* beta-NiMn, uniaxial strain ∥ [111]: +3%: r2SCAN unit cell dimension a 2.942 Å, D_calc 7.417 g/cm³, average nearest-neighbor distance 2.528 Å, shortest bond length from Mn to its first coordination sphere 2.528 Å, longest center-to-vertex distance in the Mn coordination polyhedron 2.607 Å, average strain perpendicular to the loading direction -0.528 % [experiment: unstrained NiMn (β, cubic, Pm-3m): a = 2.97 Å (powder, precipitate isolated from aged Fe-Ni-Mn martensite, X-ray diffraction)]
* Al₄NP₂As [Pmm2], uniaxial strain ∥ [001]: +1%: GFN1-xTB (tight binding) average volume per atom 19.0 Å³/atom